Compound & Space group & System & Theory & Remark & Result \\
\hline
CaSiN2 & P4/nmm & - & DFT (PBEsol) & doubtful & hole effective mass (harmonic mean over directions) 0.816 m₀ \\
AsSbTe3 & P2_1/m, #11 & - & DFT (PBEsol) & - & calculated lowest direct bandgap 0.434 eV \\
Sr2SH2 & P-3m1 & - & sX-LDA & - & calculated band gap E_g 2.2 eV \\
BeMg3S2Se2 & R3m & - & DFT (PBEsol) & - & static relative permittivity 8 \\
InMgNiPd & F-43m, #216 & - & PET-OMat-S (machine-learned potential) & - & incompressibility 106 GPa \\
SbScSe3 & - & isolated sheet & DFT (r2SCAN) & without LO-TO splitting & highest Γ-point phonon frequency 278 cm⁻¹ \\
C10H8Br2I2N2Pd & P-1, #2 & - & rVV10 & - & density 2.895 g cm⁻³; mean nearest-neighbour distance 1.366 Å; cell length a 5.587 Å; cell parameter along the b axis 7.266 Å; length of lattice vector c 9.945 Å; average distance from the I site to its first coordination shell 2.678 Å \\
CoNi2Zn & P4mm, #99 & - & BLYP & - & D(E) averaged from about 0.2 eV below to about 0.2 eV above E_F 0.821 states/eV per atom; mean Fermi speed 2.898 10⁵ m/s; spin polarisation near the Fermi level -46.50 %; largest local spin magnetic moment μ_spin 1.419 μ_B \\